First-principles data

- IrFeYSi2 (#119): DFT-r2SCAN nearest-neighbour bond length d(Fe–Si) 2.34 Å, nearest-neighbour bond length d(Ir–Si) 2.34 Å, nearest-neighbour bond length d(Y–Si) 3.10 Å
- Cu2KP (#141): DFT-r2SCAN nearest-neighbour bond length d(Cu–P) 2.19 Å, nearest-neighbour bond length d(K–Cu) 3.39 Å